First-principles data

crystal; theory; remark; result
delafossite PtCoO2 (0001) deposited on trigonal CaZn2P2 (10-11); r2SCAN+rVV10; this method failed a lab check: work of separation; work of separation per unit area 3.17 J/m²
monoclinic Ni3Sn4 (100) deposited on hexagonal BeO (10-10); r2SCAN+rVV10; this method failed a lab check: work of separation; work of separation per unit area 0.66 J/m²
hexagonal MgB2 (10-10) deposited on tetragonal Zr3GeO8 (101); r2SCAN+rVV10; -; "shortest film–substrate distance 1.42 Å; interface dipole potential step ΔV 1.73 eV"
stannite-type Ag2ZnSnS4 (001) deposited on orthorhombic perovskite KNbO3 (100); r2SCAN+rVV10; -; "work of separation per unit area 0.48 J/m²; shortest film–substrate distance 2.23 Å; interface dipole potential step ΔV 2.34 eV"